crystal & space group & theory & remark & lowest zone-center optical phonon frequency (negative if imaginary) [cm⁻¹] \\
\hline
Ir2CoZn & P4mm & PBEsol & - & 127.5 \\
orthorhombic ordered HgSe$_{0.6}$Te$_{0.4}$ & Imm2 & PBEsol & - & 17.18 \\
monoclinic InSiTe$_{3}$ & C2/m & MACE-MPA-0+D3(BJ) (machine-learned potential) & - & 34.24 \\
BeZn3SeTe3 & Cm & PBEsol & - & 41.24 \\
PdAu4In & C2/m & PBEsol & - & 63.55 \\
monoclinic ordered In$_{0.5}$Al$_{0.5}$S & C2/m & SevenNet-0 (machine-learned potential) & - & 40.14 \\
monoclinic Ca$_{6}$SeTe$_{5}$ & C2/m & MACE-MPA-0 (machine-learned potential) & - & 66.80 \\
monoclinic Pb$_{2}$FeLiO$_{6}$ & C2/c & PET-OMat-S (machine-learned potential) & not the ground state & 38.95 \\
trigonal Na$_{2}$K$_{3}$RbAs$_{2}$ & P3m1 & PET-OMat-S (machine-learned potential) & - & 47.29 \\
Fe5PtPd3Ni & P4mm & PBEsol & - & 53.97 \\
orthorhombic ZnCu$_{2}$Au & Pmm2 & MACE-MPA-0 (machine-learned potential) & - & 83.30 \\
trigonal NiCo$_{2}$PdGe$_{2}$ & P3m1 & SevenNet-0 (machine-learned potential) & - & 70.17 \\